Formula & Space group & System & Functional & Density of states N(E) averaged over approximately E_F ± 0.2 eV [states/eV per atom] \\
\hline
Ba₃Cd₂As₄ & C2/m & cell parameters taken from Ba₃Zn₂As₄ & PBE & 0.104 \\